Calculated properties

| formula | space group | case | theory | result |
|---|---|---|---|---|
| half-Heusler VRuSb | F-43m | Ir substituting for Ru, 1 in 8 | DFT (r2SCAN) | substitutional energy -0.19 eV |
| NiAg4Al5 | Pm | In substituting for Al (site 1 of 5), 1 in 20 | BEEF-vdW | substitutional energy 0.48 eV |
| Ba2SrFe2SnO9 | P-3m1 | - | MACE-MPA-0 (machine-learned potential) | elastic stiffness constant C44 63.12 GPa; maximum zone-centre phonon frequency ω_max of the modelled cell 596.9 1/cm; polycrystalline Poisson's ratio ν (Hill average) 0.267; longitudinal sound velocity vl (polycrystalline) 5.879 km/s; transverse wave speed cT in a polycrystalline solid 3.316 km/s; θD from elastic constants 463.1 K |
| ordered SrPb2I5.5Br0.5 | #6 | - | r2SCAN+rVV10 | mean atomic volume 42.7 Å3/atom |